amorphous indium-gallium oxide (3:1 In:Ga), O atom (bonded to 3 In and 1 Ga; 2.70 Å from the defect) at an O vacancy holding one H (charge +1; as H on metal; the missing O was bonded to 3 In and 1 Ga; nearest metals In at 2.0 Å, In at 2.4 Å, Ga at 2.5 Å, In at 2.6 Å and In at 2.8 Å) by LAK on r²SCAN geometries (remark: such values missed their lab check; a learned potential made the glass; includes a lasting rearrangement of the glass) => ¹⁷O QCC (C_Q) -2.64 MHz
non-crystalline In–Ga–Zn oxide with [In]:[Ga]:[Zn] = 2:1:2, O atom (bonded to 1 In and 3 Zn at 1.91 to 2.36 Å), defect-free quenched configuration #7 by r²SCAN with semicore states (remark: such values missed their lab check; a learned potential made the glass) => ¹⁷O QCC (C_Q) -2.63 MHz